Simulation summary

* tetragonal ZrTa4Ir5 [P4/mmm]: DFT (r2SCAN) volume 16.2 Å³/atom
* orthorhombic LaPr2SmO4Se3 [Amm2]: DFT (r2SCAN) volume 20.4 Å³/atom
* BaAgCd2 [Cmcm]: DFT (r2SCAN) volume 27.5 Å³/atom
* rhombohedral Na4Sc3CrSe8 [R-3m]: DFT (r2SCAN) volume 22.4 Å³/atom
* rhombohedral TlOsF6 [R-3m]: DFT (r2SCAN) volume 16.9 Å³/atom
* monoclinic KPuCl6 [C2/m]: r2SCAN+rVV10 volume 29.2 Å³/atom
* tetragonal LaNbPO [P4/nmm]: DFT (r2SCAN) volume 18.9 Å³/atom
* Sr2Au4GaGe3 [P-4m2]: DFT (r2SCAN) volume 21.4 Å³/atom
* rhombohedral TaNb3(PO4)6 [R3]: DFT (r2SCAN) volume 14.4 Å³/atom
* rhombohedral NiSc2SnO6 [R3]: r2SCAN+U volume 11.4 Å³/atom
* trigonal Cs3PbCd2Br9 [P-3m1]: r2SCAN+rVV10 volume 35.4 Å³/atom
* monoclinic HgCdF5 [C2/c]: DFT (r2SCAN) volume 16.8 Å³/atom
* tetragonal Pt5SiAs [P4/mmm]: DFT (r2SCAN) volume 15.6 Å³/atom
* monoclinic ScMg2Pd2Zn2 [C2/m]: DFT (r2SCAN) volume 16.6 Å³/atom
* trigonal K2Ge4O7 [P-3m1]: DFT (r2SCAN) volume 16.2 Å³/atom
* monoclinic NaLi3U2Se6 [C2/m]: DFT (r2SCAN) volume 23.7 Å³/atom